{"formula": "niobium-tin–AlGaN₂(101̄0) interface", "xc": "r2SCAN with HSE06 band edges", "remark": "this method failed its lab check", "electron barrier [eV]": 1.81, "hole barrier [eV]": 2.37}
{"formula": "zinc oxide (101̄0) (wurtzite type) with a molybdenum(110) overlayer", "xc": "r2SCAN+rVV10 with HSE06 band edges", "electron barrier [eV]": -0.12}
{"formula": "palladium diantimonide (100) [Pa3̄]/barium sulfide (100) [Fm3̄m] stack", "xc": "r2SCAN+rVV10 with HSE06 band edges", "remark": "this method failed a lab check: a barrier's change between two metals on one substrate", "electron barrier [eV]": 0.77, "hole barrier [eV]": 2.30}
{"formula": "MgAg(110) [Pm3̄m]/Cu₂HgGeS₄(001) [I4̄2m] stack", "xc": "r2SCAN+rVV10 with HSE06 band edges", "remark": "this method failed a lab check: a barrier's change between two metals on one substrate", "electron barrier [eV]": -0.05, "hole barrier [eV]": 1.13}
{"formula": "Ni₃Sn₄(001) [C2/m]/barium titanate (100) [Amm2] stack", "xc": "r2SCAN+rVV10 with HSE06 band edges", "remark": "this method failed a lab check: a barrier's change between two metals on one substrate", "electron barrier [eV]": 0.26, "hole barrier [eV]": 3.25}
{"formula": "Fm-3m Pd(100) on Ia-3 Lu2O3(100)", "xc": "r2SCAN+rVV10 with HSE06 band edges", "remark": "this method failed a lab check: a barrier's change between two metals on one substrate", "electron barrier [eV]": 3.28, "hole barrier [eV]": 2.43}
{"formula": "Pd on Si(001)", "xc": "r2SCAN with HSE06 band edges", "electron barrier [eV]": 0.62, "hole barrier [eV]": 0.50, "expt.": "Pd on Si: Schottky barrier for electrons 0.81 eV (300 K), Schottky barrier for holes 0.488 eV (p-type, I-V)"}
{"formula": "zirconia(101) (tetragonal zirconia structure) with a CuAu(101) overlayer", "xc": "r2SCAN+rVV10 with HSE06 band edges", "electron barrier [eV]": 1.76}
{"formula": "ScPt–6H-SiC(0001̄) interface", "xc": "r2SCAN with HSE06 band edges", "remark": "this method failed its lab check", "electron barrier [eV]": 1.53, "hole barrier [eV]": 1.37}
{"formula": "cobalt(110) [Fm3̄m]/strontium metavanadate (001) [Pnma] stack", "xc": "r2SCAN+rVV10 with HSE06 band edges", "remark": "this method failed a lab check: a barrier's change between two metals on one substrate", "electron barrier [eV]": 0.61, "hole barrier [eV]": 3.60}
{"formula": "tantalum nitride (112̄0) [P6̄2m]/magnesium cyanamide (112̄0) [R3̄m] stack", "xc": "r2SCAN+rVV10 with HSE06 band edges", "remark": "this method failed a lab check: a barrier's change between two metals on one substrate", "electron barrier [eV]": 4.03, "hole barrier [eV]": 0.99}
{"formula": "R-3m Bi(01-12) on Immm Li2PdO2(011)", "xc": "r2SCAN+rVV10 with HSE06 band edges", "remark": "this method failed a lab check: a barrier's change between two metals on one substrate", "electron barrier [eV]": 1.48, "hole barrier [eV]": 1.77}